Calculated properties

1. monoclinic Pd₄CuSn in C2/m, (010) slab, thickness t = 8.6 Å: DFT-r2SCAN WF 4.37 eV
2. rhombohedral TiW₃ in R-3m, (0001) slab, thickness t = 3.7 Å: DFT-HSE06 WF 3.68 eV
3. tetragonal Zr₂Ge in P4/nmm, (001) slab, thickness t = 7.7 Å: DFT (LDA) WF 3.40 eV
4. CaPt3P in I4mm, (100) surface, 6.0 Å film: r2SCAN+SOC WF 4.11 eV
5. hexagonal FeB₄ (iron tetraboride) in P6₃/mmc, (10-10) slab, thickness t = 9.9 Å: DFT-r2SCAN WF 5.18 eV
6. cubic TaSn in P2₁3, (001) slab, thickness t = 10.8 Å: optB88-vdW WF 4.31 eV
7. orthorhombic Zr₆Ru₅Pd in Immm, (001) slab, thickness t = 20.7 Å: HISS WF 4.18 eV
8. tetragonal Zn₂InAl₂ in I4/mmm, (100) slab, thickness t = 9.9 Å: DFT (LDA) WF 4.58 eV
9. tetragonal MoNiCu₂ in P4mm, (110) slab, thickness t = 3.7 Å: r2SCAN+rVV10 WF 4.62 eV
10. monoclinic Tl₂WCl₄Br₂ in C2/m, (110) slab, thickness t = 11.4 Å: MS0 WF 4.51 eV
11. rhombohedral Ti₂VMo₂ in R-3m, (0001) slab, thickness t = 18.0 Å: HSEsol WF 3.51 eV
12. orthorhombic Ra₂PdO₃ in Immm, (100) slab, thickness t = 7.9 Å: DFT (LDA) WF 2.25 eV
13. cubic HfIr₂Zn in Fm-3m, (110) slab, thickness t = 11.0 Å: DFT-r2SCAN WF 4.62 eV
14. BaIrGa2 in P63/mmc, (10-10) surface, 7.4 Å film: r2SCAN+D3(BJ)-ATM+SOC WF 3.41 eV
15. Y₈Ti, (100) surface slab, parent-cubic {110} orientation, with a thickness of about 10 Å: DFT-PBEsol WF 3.02 eV
16. tetragonal HfZrAuAg in P4mm, (110) slab, thickness t = 9.8 Å: r2SCAN+SOC WF 4.28 eV
17. monoclinic LaZrNbN₃ in P2₁/m, (010) slab, thickness t = 9.9 Å: DFT-HSE06 WF 3.14 eV
18. SrPdP in P63/mmc, (11-20) surface, 10.2 Å film: DFT-HSE06 WF 3.69 eV
19. tetragonal AuAg₂In in I-4m2, (100) slab, thickness t = 6.3 Å: MS1 WF 4.29 eV
20. Sr3Au2Sn in P4/mmm, (101) surface, 10.8 Å film: DFT-r2SCAN WF 3.07 eV
21. Hf₃Pt₂PdZnIn₂, (010) surface slab, t_film ≈ 13 Å, surface ∥ parent {10-10}_hex: DFT-HSE06 WF 4.30 eV
22. Hf2SnSe6, Pb substituting for Sn in a sheet, 1 in 4: DFT (LDA) WF 6.18 eV
23. tetragonal TiW₂ in I4/mmm, (001) slab, thickness t = 4.7 Å: MVS WF 3.51 eV
24. cubic ScCoPdAl in F-43m, (110) slab, thickness t = 8.7 Å: DFT-PBEsol WF 4.04 eV
25. L12 CrPt3 in Pm-3m, (311) surface, 3.5 Å film: DFT-HSE06 WF 4.80 eV
26. SrYPt2P2 in P-3m1, (11-20) surface, 8.2 Å film: r2SCAN+SOC WF 3.90 eV
27. monoclinic SrLaO₄ in Cm, (010) slab, thickness t = 8.1 Å: r2SCAN+D3(BJ)-ATM WF 4.46 eV
28. CoPt, (001) surface slab, thickness of about 7 Å, with substitution of the outermost Pt by Rh: DFT (LDA) WF 5.46 eV
29. cubic CaZn in Pm-3m, (110) slab, thickness t = 5.1 Å: r2SCAN+rVV10 WF 3.12 eV
30. Ca4PdIn in C2/c, (110) surface, 14.5 Å film: DFT-HSE06 WF 3.29 eV
31. orthorhombic MoIr₂ in Pnma, (100) slab, thickness t = 4.8 Å: GAM WF 4.75 eV
32. tetragonal MnGaAl₂ in I4/mmm, (100) slab, thickness t = 7.5 Å: SOGGA (remark: doubtful) WF 4.51 eV